pyrite-type palladium diselenide, (010) slab, 6.3 Å film / PET-OMat-S (machine-learned potential) / γ_surf 0.19 J/m²
orthorhombic Ti₂WNbSi₄ (titanium tungsten niobium silicide) [Pmm2] / PET-OMAD-S (machine-learned potential) / average volume per atom 14.8 Å^3/atom
tetragonal intermetallic Zr₂Ag [I4/mmm], (001) slab, 6.0 Å film / PBE / E_vac − E_F 3.76 eV
orthorhombic Na₃SbSe₂S₂ [Fmm2] / PBE0 / calculated band gap 3.12 eV